B1 MgO in which 2 Mg atoms are replaced by B and 2 O atoms by N, in 16 formula units, lowest arrangement found, stress-free, space group Cc, pseudocubic axes a ≤ b ≤ c by PBEsol (remark: the same calculation in PBEsol on the r2SCAN+rVV10 structure missed its lab check; the rock-salt cell is probably only metastable) -> high-frequency dielectric constant along a 3.26, ion-clamped dielectric constant along b 3.35, cc component of the high-frequency dielectric tensor ε$_{∞}$ 3.31